Computed values

SrRhCu [Imma, orthorhombic] by r2SCAN → modulus of rigidity 33 GPa, Young modulus 89 GPa
hematite (Fe2O3), transition: Néel by r2SCAN+U linear response, Monte Carlo → Néel point calculated by the linear-response method 820 K; vs observed: Néel temperature = 680 °C (α, approximate)